Simulation summary

According to r²SCAN, the (10-10) surface of CsMgBr3 (P63/mmc) (19.6 Å film) has an electron affinity of 1.04 eV.
According to GGA-PBEsol, the (100) face of PbTe₃ (P4/nmm, #129) (film thickness 6.7 Å) has a vacuum work function of 4.58 eV.
According to HSE, a neutral Te vacancy (next to 3 Cd and 1 Hg) in Cd3HgSe2Te2 (Pm) (32-atom cell) has a calculated maximum bandgap in the neighbourhood of the Fermi energy of 1.433 eV and a calculated gap between the highest occupied and lowest unoccupied levels of 1.433 eV.
At the r2SCAN+SOC level, Zr₄GaSi (P4/mcc, #124) (remark: doubtful: it includes the strain energy of another functional's geometry) shows a formation energy from the elements of -0.69 eV per atom.